First-principles data

Fe7Pd2 (P-3m1) by r²SCAN => density of states within about 0.2 eV of the Fermi energy 0.561 states/eV per atom, spin polarization near the Fermi level -57.16 %, maximum spin magnetic moment on a single atom 3.176 μB
ZrSeS (P-4m2), +1% uniaxial strain along [100], other dimensions held by r²SCAN => mean nearest-neighbor separation 2.604 Å, minimum first-shell distance around Zr 2.550 Å, maximum distance from Zr to its first-shell neighbors 2.728 Å
Pu4As3P (Pm-3m), (001)-plane biaxial strain: +1.5%, cell clamped out of plane by AM05 => net magnetization 2.49 μB per atom
Sn3S4Se2, 2D slab, strained +0.75% along both in-plane axes by HSE06@PBE => theoretical energy band gap 1.74 eV
Lu5Se4S (I4/mmm) by SOGGA11 => density of states within about 0.2 eV of the Fermi energy 0.463 states/eV per atom
FePd4Ni4 (C2/m), +1% biaxial strain in the (100) plane by SevenNet-l3i5 (machine-learned potential) => mean atomic volume 13.2 Å3/atom
Ge6Se5Te (C2/m), (010) biaxial strain, ε = -3% by GGA-PBEsol => mean atomic volume 21.2 Å3/atom
Ga2Al4P3Sb3 (P-4m2), (001) biaxial strain, ε = -2.4% by MACE-MPA-0 (machine-learned potential) => energy relative to the unstrained structure 8.258 meV/atom, half-trace of the in-plane stress tensor (compression negative) -2.216 GPa